First-principles data

Calculations on the reaction [C4H9S]* + AlMe2(OiPr) → Me* + [C4H9S]AlMe(OiPr) (AlMe2(OiPr) = isopropoxodimethylaluminium) at a full inhibitor layer of butanethiol (bound by BuSH → C4H9S* + ½ H2; 6.1 per nm²), less one molecule per cell, on bare (111) face of copper (1.48 nm² cell) with r2SCAN+rVV10 (remark: an unconfirmed saddle) yield an interatomic distance between the reacting aluminum and sulfur atoms at the transition state of 2.25 Å, an interatomic distance between the reacting aluminum and carbon atoms at the transition state of 2.74 Å and an interatomic distance between the reacting carbon and copper atoms at the transition state of 2.12 Å.